First-principles data

## a-HfO2 with a surface OH coverage of 6.7 per nm², reaction Hf(NEtMe)4 → Hf(NEtMe)3* + NEtMe* (Hf(NEtMe)4 = tetrakis(ethylmethylamido)hafnium), A = 1.19 nm² per cell
r²SCAN+rVV10 results
remark: not checked against measurements; one patch of a glass that a learned potential made
reaction energy (from the separated reactants to the adsorbed products): -1.00 eV

## bare TiN(100) surface, reaction Co(iPr-amd)2 → C16H33CoN4* + H* (by C-H scission, with the H going to the surface's N; Co(iPr-amd)2 = bis(N,N'-diisopropylacetamidinato)cobalt), A = 1.78 nm² per cell
optB88-vdW//r²SCAN+rVV10 results
remark: not checked against measurements
reaction energy (from the separated reactants to the adsorbed products): -2.10 eV

## amorphous SiO2 with 4.1 OH per nm², reaction [C8H18O3P]* + Ru(tmm)(CO)3 → [C8H18O3P]Ru(tmm)(CO)2* + CO (Ru(tmm)(CO)3 = tricarbonyl(trimethylenemethane)ruthenium) at a full inhibitor layer of octylphosphonic acid (bound by OctPO3H2 + OH* → PC8H18O3* + H2O; 4.1 per nm²), less one molecule per cell,, 1.45 nm² cell
optB88-vdW//r²SCAN+rVV10 results
remark: not checked against measurements; one patch of a glass that a learned potential made; the reference layer relaxed to a lower form; the slab has a lower form
reaction energy (from the separated reactants to the adsorbed products): 1.41 eV

## bare W(110), reaction CH3S* + H2O → MeSH + OH* at a full inhibitor layer of methanethiol (bound by MeSH → CH3S* + ½ H2; 8.1 per nm²), 1.48 nm² cell
r²SCAN+rVV10 results
remark: this method missed its lab check on layers' densities and losses; other bonds change too; the gaseous product is hardly bound there
reaction energy (from the separated reactants to the adsorbed products): 1.04 eV

## bare Cu(111), reaction [C6H6N]* + Si(NCO)4 → NCO* + [C6H6N]Si(NCO)3 at a full inhibitor layer of aniline (bound by aniline → C6H6N* + ½ H2; 5.4 per nm²), less one molecule per cell,, 1.48 nm² cell
rev-vdW-DF2//r²SCAN+rVV10 results
remark: not checked against measurements
reaction energy (from the separated reactants to the adsorbed products): -0.68 eV
reaction energy (from the separated reactants to the separated products): -0.16 eV

## a-MoO3 with 4.1 OH/nm² (Mo native oxide model), reaction O-H* + Hf(NMe2)4 → O-Hf(NMe2)3* + HNMe2 (Hf(NMe2)4 = tetrakis(dimethylamido)hafnium) at a full inhibitor layer of 3-hexyne (bound by hexyne + H* → C6H11*; 2.7 per nm²), less one molecule per cell,, A = 1.46 nm² per cell
optB88-vdW//r²SCAN+rVV10 results
remark: not checked against measurements; a surface atom is drawn up, over an unknown barrier; one patch of a glass that a learned potential made
reaction energy (from the separated reactants to the adsorbed products): -2.34 eV
reaction energy (from the separated reactants to the separated products): -1.56 eV